Calculated properties

[r²SCAN+U] hexagonal Mo3 Ni2 O8 in No. 186: bulk modulus = 193 GPa
[r²SCAN+rVV10] hexagonal Rh2 Si1 Y1 in No. 194: bulk modulus = 173 GPa
[r2SCAN meta-GGA] Pd4Cu5Al in P-1: bulk modulus = 171 GPa
[r2SCAN meta-GGA] Rb2LiGaF6 in R-3m: bulk modulus = 47 GPa
[r2SCAN meta-GGA] monoclinic Bi1 Nb5 in No. 12: bulk modulus = 164 GPa
[r2SCAN meta-GGA] Na3AgSe2 in Ibam: bulk modulus = 32 GPa
[r²SCAN+U] orthorhombic Al1 Mn1 O5 Si1 in No. 62: bulk modulus = 127 GPa
[r2SCAN meta-GGA] rhombohedral La3 O6 Y1 in No. 148: bulk modulus = 125 GPa
[GGA-PBEsol] tetragonal ordered Hg0.8Cd0.2Te0.2Se0.8 in No. 119: bulk modulus = 49 GPa
[r²SCAN+rVV10] TbMgGa in P-62m: bulk modulus = 66 GPa
[r2SCAN meta-GGA] monoclinic Ba2 Cu2 O3 in No. 12: bulk modulus = 52 GPa
[r2SCAN meta-GGA] triclinic Ir2 Mo1 O24 Sr7 Ti6 in No. 1: bulk modulus = 164 GPa
[r2SCAN meta-GGA] tetragonal Ge5 Mn12 in No. 87: bulk modulus = 72 GPa
[r2SCAN meta-GGA] Lu3SiC in Cmcm: bulk modulus = 94 GPa
[r2SCAN meta-GGA] tetragonal Ag2 Be1 Se4 Si1 in No. 82: bulk modulus = 62 GPa
[r2SCAN meta-GGA] rhombohedral As1 In1 Se1 Zn1 in No. 160: bulk modulus = 59 GPa
[r²SCAN+rVV10] tetragonal Au1 Cd1 Na14 in No. 123: bulk modulus = 11 GPa
[r2SCAN meta-GGA] orthorhombic Al1 B3 Sc1 in No. 63: bulk modulus = 189 GPa
[r²SCAN+rVV10] CuZr2S4 in Fd-3m: bulk modulus = 99 GPa
[GGA-PBEsol] ScTi2Pb in Cmcm: bulk modulus = 91 GPa
[r2SCAN meta-GGA] monoclinic La2 Ru2 U1 in No. 15: bulk modulus = 60 GPa
[r2SCAN meta-GGA] orthorhombic B2 Ge1 O8 Sm2 in No. 60: bulk modulus = 145 GPa
[r²SCAN+rVV10] triclinic NbS3: bulk modulus = 47 GPa
[r²SCAN+rVV10] tetragonal Ge3 Sr5 in No. 140: bulk modulus = 33 GPa
[r2SCAN meta-GGA] MoFeB in Pnma: bulk modulus = 265 GPa
[r2SCAN meta-GGA] TaCo2B2 in I4/mmm: bulk modulus = 316 GPa
[r2SCAN meta-GGA] Co3Se4 in C2/m: bulk modulus = 84 GPa
[r2SCAN meta-GGA] trigonal Ba3 Ni1 O9 Ta2 in No. 164: bulk modulus = 154 GPa
[r2SCAN meta-GGA] monoclinic As4 Mg3 Pd7 in No. 12: bulk modulus = 115 GPa
[r2SCAN meta-GGA] monoclinic Er1 O18 Si2 Ti4 Y3 in No. 4: bulk modulus = 155 GPa
[r²SCAN+rVV10] monoclinic Gd1 Te6 Th1 in No. 6: bulk modulus = 28 GPa
[r²SCAN+U] trigonal As2 Mg1 O6 in No. 162: bulk modulus = 152 GPa